a free-standing (001) film of 2 cation layers cut from antipolar orthorhombic (Pbca) Hf0.5Zr0.5O2, indexed on a 10.0 × 5.2 × 5.1 Å cell, Hf and Zr in alternate planes, bare by LDA on r2SCAN+rVV10 geometries (remark: not checked against measurements; the film left that phase as it relaxed, and what it became depends on the search) → excess energy per surface area (mean of both faces, relative to the crystal) 1.670 J/m², energy relative to the bulk monoclinic (P21/c) phase 1395.8 meV per cation, magnitude of the difference between its faces' vacuum levels 0.57 eV
T-phase (P42/nmc) HfO2 (001) film with 6 layers of metal ions and vacuum on both sides, hkl in the 3.6 × 3.6 × 5.2 Å cell setting, 1 HF/25 Å² adsorbed on each face by r2SCAN+rVV10 (remark: not checked against measurements; the film left that phase as it relaxed, and what it became depends on the search; sensitive to the arrangement of H) → spacing between cation layers 1 and 2 (counted from the face with the higher vacuum level) 2.657 Å, spacing between cation layers 2 and 3 (counted from the face with the higher vacuum level) 2.656 Å, spacing between cation layers 3 and 4 (counted from the face with the higher vacuum level) 2.655 Å, spacing between cation layers 4 and 5 (counted from the face with the higher vacuum level) 2.655 Å, spacing between cation layers 5 and 6 (counted from the face with the higher vacuum level) 2.645 Å
substitutional nitrogen impurity (N_O) in amorphous Ga2O3, on a threefold-coordinated O site with Ga neighbors at 1.86, 1.90 and 1.92 Å in the pristine host by HSE06 (remark: a learned potential made the glass; not checked against measurements, and a related check on crystals missed; a single hole may be bound too weakly; one site in one model) → effective correlation energy U -0.24 eV
oxygen vacancy near the interface of (0001)-oriented Al0.25Ga0.75N with Al2O3, Al0.25Ga0.75N(000-1)/a-Al2O3, N face, interface 2, 1.1 Å into a-Al2O3, site coordinated by 3 Al by HISS (remark: one site in one model; shallow levels aren't counted; a nearby site is lower; a lower state of another sort isn't counted; the defect moves or rebonds away from this site; a lower structure may be missing) → stable charge with the Fermi level at the VBM of Al0.25Ga0.75N 2 e, stable charge with the Fermi level at the CBM of Al0.25Ga0.75N -1 e
clean Ir(111) surface, C atom (in C2H5; bonded to 2 H and C, and to Ir of the surface) of reacted ZnEt2 (split into C2H5Zn (on Ir) and C2H5 (on Ir)), surface concentration Γ = 0.98 nm⁻² by r2SCAN on r2SCAN+rVV10 geometries (remark: other products may be lower) → Bader charge of C (ground state) -0.12 e, Bader charge of C (with the core hole, counting its charge) -1.05 e, adsorbate's gain of Bader electrons with the core hole (which overstates the charge transfer) 0.75
alpha-Sb2Te3, interstitial W atom (W_i) by r2SCAN+rVV10 → distance from the W atom to its nearest neighbour, Sb (charge +2) 2.74 Å
dicobalt hexacarbonyl tert-butylacetylene adsorbed on bare NiSi(010), in the setting Pnma, whose b is the shortest axis, adsorbed as the whole molecule, 0.44 per square nanometre by r2SCAN+rVV10 (remark: not checked against measurements; partly dissociated, with a bond stretched by over 18%; the thin slab distorts; the surface is metastable, as it has a lower form; a bond of the surface opens) → adsorption energy (negative if bound) -3.10 eV
MFM capacitor of P4mm-phase PbZr0.5Ti0.5O3 (001) with its O-terminated RuO2(101) top and bottom electrodes shorted, 11 cation planes thick, ending in PbO, ordered alloy, rutile RuO2 strained to fit the film, single domain by r2SCAN+rVV10 (remark: this method missed its lab check; the electrode is strained by up to 5.5%; an interface reacted; includes any change in the interface's bonding) → change in the electron barrier on polarization switching (pointing away from the electrode minus toward it) 0.86 eV, change in the electron barrier on polarization switching (pointing away from the electrode minus toward it, scaled to a thick film) 1.01 eV, effective screening length 0.053 Å
a-HfSiO4, one N2 molecule, TS at one cell's bottleneck, 1 Hf/5 Si/6 O ring, center 1.87 Å from nearest undisplaced glass atom, min. contact N–O 2.42 Å by r2SCAN+rVV10 (remark: a learned potential made the glass) → Bader charge of the molecule -0.04 e, bond length in the molecule 1.113 Å, largest displacement of an atom of the glass 0.54 Å, strain energy of the glass 0.87 eV
RuAl (space group #221), pure shear stress on the (110) plane in the [001] direction by r2SCAN (remark: run without spin, though a magnetic state lies lower at the highest stress) → stiffness of the softest long-wavelength acoustic wave (at 14% shear strain) 57.6 GPa, stiffness of the softest long-wavelength acoustic wave (at 17.5% shear strain) 39.3 GPa
unimolecular decomposition of SbOBr3(g) to SbBr3(g) and O(g) by CCSD(T)//ωB97X-D3(BJ) (remark: not checked against measurements) → bond dissociation energy at 0 K 2.53 eV
GaN (space group #186), interstitial F at the threading screw (c-type) dislocation, b = [0001], u = [0001], lowest-energy core of those found, linear defect density 1/(10.4 Å) by HSE06 on r2SCAN geometries (remark: not checked against measurements) → most stable charge state (at the core, Fermi level at mid-gap) 1 e, most stable charge state (in the bulk, Fermi level at mid-gap) -1 e, transition level above the bulk valence band (+1/-1, at the core) 2.23 eV, transition level above the bulk valence band (+3/+2, in the bulk) 0.51 eV, transition level above the bulk valence band (+2/-1, in the bulk) 0.94 eV